Task: estimate the DFT-HSE06 result for CdO (I4/m) (+2.4% uniaxial strain along [100]).
Answer: theoretical direct band gap 1.572 eV, strain energy Es 1.998 meV/atom and uniaxial stress (+ tensile, − compressive) 1.471 GPa
Experimentally, CdO (Fm-3m) has a smallest direct gap of 2.22 eV (polycrystal, optical, degenerate n-type, annealed at 800 C, Burstein-shifted, photocurrent spectroscopy).

Task: estimate the DFT-r2SCAN result for Fr2SeS2 (Cmc21).
Answer: hole eff. mass (directional harmonic avg.) 3.340 m_0, highest Gamma-point phonon wavenumber of the calculated cell 377.7 cm-1 and energy relative to the composition-weighted average of Fr2Se3 and Fr2S3 in their Cmc21 forms -1.229 meV/atom

Task: estimate the DFT-r2SCAN result for Mo2Cr3Fe (R-3m) (-3% [11-20] uniaxial strain).
Answer: density of states N(E) averaged over approximately EF ± 0.2 eV 1.298 states/eV per atom, strain energy Es 9.980 meV/atom and uniaxial stress (+ tensile, − compressive) -8.776 GPa

Q: What does rVV10 give for TiSn2Se6 (C2/m) (-2.4% [010] uniaxial strain) (remark: without LO-TO splitting)?
A: The highest-frequency Γ mode without LO–TO splitting is 241 cm-1.

Task: estimate the DFT-r2SCAN result for Sn7Se5Te2 (R-3m) (applied [11-20]–[0001] shear of +4.5%).
Answer: softest optical mode frequency at q = 0 (negative if unstable) -63.84 cm-1

Q: What does DFT-PBEsol give for KBaSb (F-43m)?
A: The bulk modulus B is 21 GPa.

Q: What does DFT-PBEsol give for Zr2AgIn (Pmm2)?
A: The density of states N(E) averaged over approximately EF ± 0.2 eV is 0.838 states/eV per atom, the ⟨vF⟩ is 2.755 10⁵ m/s, the Hill-averaged shear modulus GH is 34.37 GPa, the E_Hill is 93.29 GPa, the direction-averaged ωp is 3.697 eV and the product of resistivity and electron mean free path, averaged over directions is 13.66 10⁻¹⁶ Ω m².

Q: What does DFT-r2SCAN give for MgAs2 (I4122)?
A: The bulk modulus B is 43 GPa.